α-cristobalite SiO2(101) with 4.9 single silanols per nm², band of the O-H stretch of weakly hydrogen-bonded OH bonded to Si (one mode per cell) at the reacting site before the step Hf-O-H* + ZnEt2 → Hf-O-ZnEt* + C2H6 (earlier: HfCl4 binds at O-H and loses Cl as HCl, then H2O replaces the grafted group's Cl with OH, releasing HCl (three times)), 1.6 nm² cell by rev-vdW-DF2 => d_avg of the bonds involved in the stretching mode 0.975 Å